First-principles data

1. reduced-density amorphous InGaZnO4 (ρ = 5.53 g cm⁻³), O atom (bonded to 1 In, 1 Ga and 2 Zn; 3.22 Å from the defect) at an O vacancy (charge +2; the missing O was bonded to 2 In and 1 Ga; nearest metals In at 2.4 Å, In at 2.5 Å, Ga at 2.9 Å, Ga at 3.0 Å and Zn at 3.1 Å): HSE06 on r²SCAN geometries (remark: such values missed their lab check; a learned potential made the glass) ¹⁷O quadrupole coupling C_Q (eQV_zz/h) -2.33 MHz
2. O-deficient site (V_O) with added S close to the a-Al2O3/a-In3GaZn2O8 interface, 0.4 Å into the amorphous In3GaZn2O8 from interface 1: r2SCAN (remark: one site in one model; a lower structure may be missing; not checked against measurements) binding energy of S relative to a free S atom (positive if bound), Fermi level at the CBM of amorphous In3GaZn2O8 2.56 eV
3. the reaction CH3OH* → CH3* + OH* on Ir(111): rev-vdW-DF2 breaking C-O bond distance at the TS 2.05 Å, modulus of the imaginary harmonic frequency of the transition structure on a rigid slab 569 cm^-1, net charge on the adsorbate at the saddle point (Bader partitioning) -0.11 e, zero-point energy contribution to the forward activation barrier -0.14 eV
4. magnesium aluminate spinel, sodium substitutional on aluminum (Na_Al): r2SCAN distance between Na and its nearest neighbor O in the -1 charge state 2.15 Å, displacement of Na from the lattice site in charge state -1 0.03 Å
5. monoclinic ZrO2(-111) hydroxylated to 4.5 bridged OH groups/nm², surface O atom (bonded to H and 2 Zr; donating an H bond to O; 0.3 Å below the adsorbate-free surface's top heavy atom) beside intact adsorbed HCOOH, coverage 0.75 per nm²: r²SCAN on r²SCAN+rVV10 geometries (remark: at best metastable, as a reacted form is lower; a bond of the surface opens) Q_Bader of O (ground state) -1.34 e, net Bader charge of the core-ionized oxygen atom, core-hole charge included -0.83 e
6. gaseous MoOCl2, name: dichlorooxomolybdenum: ωB97M-V//ωB97X-D3(BJ) contribution of molybdenum 4d atomic orbitals to the molecular orbital holding the excess electron in the relaxed anion 74 %, contribution of molybdenum 5s atomic orbitals to the molecular orbital holding the excess electron in the relaxed anion 20 %, root-mean-square (RMS) radius of the orbital occupied by the extra electron in the geometry-optimized anion 1.5 Å
7. the aqueous cleavage of the Si-O bond of Si(OH)3-OH by HF with H3PO4, 3 further explicit waters, etchant at 1 mol/L, its parts already together, associative path: ωB97M-V/SMD//B3LYP-D4 (remark: this method missed its lab check) gas-phase electronic component of the free-energy barrier at 25 °C -79.6 kJ/mol, implicit solvation contribution to the free energy barrier at 25 °C 64.7 kJ/mol, zero-point energy contribution to the Gibbs free energy of activation at 25 °C 14.1 kJ/mol, thermal enthalpy correction to ΔG‡ (excluding ZPE) at 25 °C -4.2 kJ/mol, −TΔS contribution to ΔG‡ at 25 °C 62.2 kJ/mol
8. indium phosphide, phosphorus vacancy (V_P), net spin 1 μB at charge +2 and 0 μB at charge +1: HISS (remark: one charge is never the lowest (negative U); such values missed their lab check) vertical emission energy for radiative electron capture at charge state +2 0.71 eV, E_opt (vertical), hole photoionization to the valence band from charge +2 1.02 eV
9. a 5-layer stack of WS2 in AbA BaB CbC BcB CbC stacking, sites lettered from the bottom, anions in capitals: optB86b-vdW (remark: not checked against measurements) VBM relative to the vacuum level above -5.314 eV, vacuum-aligned CBM (top-side vacuum reference) -4.227 eV
10. polar orthorhombic (Pca21) ZrO2 with uncompensated vacancies on 3.12% of the O sites, (001) film at 0% biaxial strain, Zr32O62 cell, single domain, axis 1 the long one and 3 along the polarization as counted from fluorite: LDA (remark: not checked against measurements) piezoelectric tensor element e33 -2.17 C m⁻², piezoelectric tensor element e31 -1.10 C m⁻², piezoelectric tensor element e32 -1.66 C m⁻², piezoelectric tensor element e15 -0.18 C m⁻², piezoelectric tensor element e24 0.75 C m⁻²
11. gas-phase dissociative ionization e⁻ + AlH(NEt2) → AlH + NEt2⁺ (rearranged) + 2 e⁻: ωB97M-V//ωB97X-D3(BJ) (remark: not checked against measurements) thermochemical threshold Eth(0 K) 7.34 eV
12. the gas-phase reaction RhBr3 + SiH4 → RhHBr2 + SiH3Br: r²SCAN-D4//PBE0-D3(BJ) (remark: not checked against measurements; a ground state's spin is unsure) ΔrH(298 K) -42.7 kJ/mol
13. O vacancy near the interface, SiO2 on Si3N4, 2.6 Å into the amorphous SiO2 from interface 2, at a site bonded to 2 Si: HISS (remark: one site in one model; shallow levels aren't counted) lowest-formation-energy charge state with the Fermi level at the valence band edge of amorphous Si3N4 2 e, stable defect charge for the Fermi level at the bottom of the conduction band of amorphous Si3N4 0.00 e
14. bare (0001) face of ruthenium, reaction Ru(chd)(CO)3 → C9H7O3Ru* + H* (by C-H scission; Ru(chd)(CO)3 = tricarbonyl(1,3-cyclohexadiene)ruthenium) at a full inhibitor layer of butanethiol (bound by BuSH → C4H9S* + ½ H2; 5.7 per nm²), less one molecule per cell,, 1.57 nm² cell, gas at 10 Pa: transition-state theory on optB88-vdW//r²SCAN+rVV10 (remark: not checked against measurements; an unconfirmed saddle; with estimated vibrations) activation energy of the reaction from the adsorbed state, from the local Arrhenius slope at 250 °C 1.19 eV, log10 k_fwd (k_fwd in s⁻¹, adsorbed reactant) at 250 °C -1.3, log10 of the reaction probability at 250 °C -14.1
15. gas-phase reaction SbMe2(NiPr2) → SbMe2 + NiPr2: a collision-limit estimate on CCSD(T)//PBE0-D3(BJ) (remark: not checked against measurements) common logarithm of an upper bound on the high-pressure-limit rate constant in s⁻¹ at 200 °C -4.3, common logarithm of an upper bound on the high-pressure-limit rate constant in s⁻¹ at 300 °C -0.1, common logarithm of an upper bound on the high-pressure-limit rate constant in s⁻¹ at 400 °C 2.8
16. Ti2AlC (P63/mmc), Ag on Ti's site: optB86b-vdW on r²SCAN geometries (remark: not checked against measurements) solution energy of Ag relative to bulk Ag and bulk Ti 3.55 eV
17. inward diffusion of N at the Rh(111) surface, 1.8 N atoms/nm², from its most stable site on the surface to that up to 2.15 Å deep: r²SCAN+rVV10 + harmonic transition-state theory on rescaled rev-vdW-DF2 geometries and vibrations (remark: the slab may have a lower magnetic state) decadic logarithm of the 200 °C rate coefficient in s⁻¹ -3.1, decadic logarithm of the 300 °C rate coefficient in s⁻¹ -0.3, decadic logarithm of the 400 °C rate coefficient in s⁻¹ 1.7
18. uncovered Ru(0001) compared with a SiOCH surrogate, methylated amorphous SiO2 carrying 2.8 Si-bound CH3 and 1.4 OH per nm², initial uptake of (1-ethyl-1,4-cyclohexadiene)(ethylbenzene)ruthenium after the inhibitor acetylacetone (enol) (100 Pa; a layer with a one-molecule gap in each cell wherever it stays), precursor at 10 Pa: transition-state theory on optB88-vdW//r²SCAN+rVV10 (no better than guessing on published processes) (remark: r2SCAN+rVV10 missed its lab check on sticking probabilities; first steps on ideal surfaces, not a film's selectivity; one patch of a glass that a learned potential made; the limits are for a further step that takes 1 s or no time; the slab may have a lower form; this approach missed its lab check on selectivity; uptake on Ru(0001) is rough; uptake on SiOCH may be too low) lower bound on log10 of the ratio of uptake rates, Ru(0001) to SiOCH, at 150 °C -6.8, lower bound on log10 of the ratio of uptake rates, Ru(0001) to SiOCH, at 250 °C -5.1, lower bound on log10 of the ratio of uptake rates, Ru(0001) to SiOCH, at 350 °C -3.9, upper limit of log10 of the uptake rate on Ru(0001) over that on SiOCH at 150 °C -4.9, upper limit of log10 of the uptake rate on Ru(0001) over that on SiOCH at 250 °C -0.9, upper limit of log10 of the uptake rate on Ru(0001) over that on SiOCH at 350 °C 0.9
19. COH* → CO* + H* on the Si-terminated NbSi2(10-12) surface: harmonic transition-state theory on r²SCAN+rVV10//rev-vdW-DF2 (remark: the same calculation in rev-vdW-DF2 missed its lab check on barriers) log10 of the forward rate constant in s⁻¹ at 200 °C 8.8, log10 of the forward rate constant in s⁻¹ at 300 °C 9.5, log10 of the forward rate constant in s⁻¹ at 400 °C 10.0, log₁₀(k_−1/s⁻¹), reverse step, per site with θ = 1 for each reacting adsorbate, T = 300 °C -0.4
20. CH3OH* → CH2OH* + H* on the Si-terminated TaSi2(10-12) surface: rev-vdW-DF2 (remark: this method missed its lab check) forward activation barrier from the adsorbed reactant 1.32 eV, apparent activation energy relative to the gas-phase reactant 0.73 eV
21. interstitial H in a stack of amorphous Al2O3 between TiN(001) electrodes, 3.6 Å inside the electrode from interface 2, 8.6×10¹³ per cm²: r2SCAN (remark: one site in one model) nearest-neighbor distance of the H atom, to N 1.04 Å, net Bader charge of the H atom 0.18 e
22. gas-phase reaction Ir(thd)(C2H4)2 → Ir(C2H4)2 + thd, thd: 2,2,6,6-tetramethyl-3,5-heptanedionato: a collision-limit estimate on ωB97M(2)//PBE0-D3(BJ) (remark: not checked against measurements) common logarithm of an upper bound on the high-pressure-limit rate constant in s⁻¹ at 200 °C -22.7, common logarithm of an upper bound on the high-pressure-limit rate constant in s⁻¹ at 300 °C -14.9, common logarithm of an upper bound on the high-pressure-limit rate constant in s⁻¹ at 400 °C -9.4
23. w-Al0.83Sc0.17N:Ga with Ga at 8.33% of cation sites, stress-free, one quasi-random Al36Sc8Ga4N48 cell, lowest unconstrained path found for polarization reversal in 48 formula units: r²SCAN+rVV10 (remark: not checked against measurements) ferroelectric switching barrier 78.3 meV per formula unit
24. oxidative attack of aqueous HO2⁻ on the Ge–H bond of Ge(OH)3-H, 3 further explicit waters, etchant at 1 mol/L, multistep oxidation: ωB97M-V/SMD//B3LYP-D4 (remark: this method missed its lab check; the change with temperature is unreliable; probably too high, as this functional overestimates saddles with a long O-O bond; ωB97M-V's barriers for Ge and SiGe are far above those from measured etch rates) Gibbs energy of activation at 80 °C taken as the largest increase from the reactants or any preceding minimum 103.6 kJ/mol, log10 of the pseudo-first-order Eyring rate constant per bond in s⁻¹ at 80 °C and 1 mol/L etchant -2.5
25. the gas-phase reaction SbCl3(NH3) → SbCl3 + NH3: ωB97M-V//PBE0-D3(BJ) in PySCF (remark: not checked against measurements) bond-breaking enthalpy at 298 K 41.0 kJ/mol
26. defect complex of an oxygen vacancy and an added hydrogen atom near the a-SiO2/a-InGaZnO4 heterointerface (model 2), 2.1 Å into the amorphous InGaZnO4 from interface 2: r2SCAN (remark: one site in one model; a lower structure may be missing; the passivant doesn't stay bonded at the defect; its depth differs with its charge; not checked against measurements) H binding energy with EF at the valence band edge of a-InGaZnO4 (free-atom reference, positive = bound) 4.21 eV, H binding energy with EF at midgap of a-InGaZnO4 (free-atom reference, positive = bound) 3.46 eV, binding energy of H relative to a free H atom (positive if bound), Fermi level at the CBM of amorphous InGaZnO4 2.70 eV
27. pristine TiN(100), reaction CF3C2H4SH → C3H4F3S* + H* (by S-H scission, on the surface's metal atoms), 1.16 nm² cell: optB88-vdW//r²SCAN+rVV10 (remark: r2SCAN+rVV10 missed its lab check on barriers; a structure isn't fully relaxed) ETS − EIS, with the adsorbed state as initial state (IS) 0.58 eV, ETS − E(separated reactants) -0.39 eV
28. single Al adatom at a close-packed step of Cu(100): transition-state theory on RPBE with r²SCAN+rVV10's prefactor (remark: the same calculation in r2SCAN+rVV10 missed its lab check on barriers) per-path rate constant for interlayer hopping down the step at 25 °C 37 s⁻¹, per-path rate constant for interlayer hopping down the step at 100 °C 6800 s⁻¹, per-path rate constant for interlayer hopping down the step at 250 °C 2.6e+06 s⁻¹, per-path rate constant for interlayer hopping down the step at 400 °C 7.1e+07 s⁻¹
29. amorphous phase of In-Ga-Zn-O with 1:4:1 cation stoichiometry, O atom (neighbours Ga at 1.88 Å (which has 4 O), Ga at 2.05 Å (5 O), In at 2.16 Å (4 O), Ga at 2.33 Å (6 O); 3.24 Å from the defect) at an O vacancy (charge +1; the missing O was bonded to 1 In, 1 Ga and 1 Zn; nearest metals In at 2.0 Å, Ga at 2.1 Å, Zn at 2.2 Å, Ga at 3.3 Å and Ga at 3.7 Å): HSE06 on r²SCAN geometries (remark: not checked against measurements; a learned potential made the glass; this form is never the stable one in HSE06) oxygen-17 isotropic hyperfine coupling (HFC) -76.0 MHz, oxygen-17 principal hyperfine parameter A of smallest magnitude -64.0 MHz, oxygen-17 principal hyperfine parameter A of intermediate magnitude -64.0 MHz, principal ¹⁷O hyperfine coupling constant of largest magnitude -100 MHz
30. complex formation step C2H4N4 + [In(H2O)6]³⁺ ⇌ [In(C2H4N4)(H2O)5]³⁺ + H2O in aqueous medium, ligand, in any protonation state: 3-amino-1,2,4-triazole: r²SCAN-D4/SMD//B3LYP-D4 with no outer waters (remark: the same calculation in ωB97M-V/SMD missed its lab check; the method's mean absolute error on like measurements is 8.8 log units) base-10 logarithm of the binding constant K at 25 °C 4.4
31. In2O3 (amorphous), In atom (bonded to 5 O; 2.59 Å from the defect) at interstitial H (charge +1; as a hydroxyl; nearest metals In at 2.6 Å, In at 2.6 Å, In at 2.6 Å, In at 3.1 Å and In at 3.5 Å): r2SCAN (remark: such values missed their lab check, which had only other elements; a learned potential made the glass) ¹¹⁵In quadrupolar coupling constant C_Q 176 MHz, ηQ 0.37
32. amorphous Ga-Zn mixed oxide with a molar Ga-to-Zn ratio of 1:1, O atom (bonded to 3 Ga; 2.42 Å from the defect) at an O vacancy holding two H (charge +2; as one H on metal and a hydroxyl; the missing O was bonded to 2 Ga and 2 Zn; nearest metals Ga at 1.8 Å, Zn at 2.6 Å, Zn at 2.9 Å, Ga at 3.0 Å and Zn at 3.1 Å): r2SCAN (remark: not checked against measurements; a learned potential made the glass; without the cell's charged background, about 0.2 eV higher per unit of positive charge; with the core hole its sign may differ) initial-state O 1s core-level binding energy shift relative to the O average in the defect-free film -0.40 eV, O 1s binding energy shift in the initial-state approximation, relative to the same atom without the defect 0.04 eV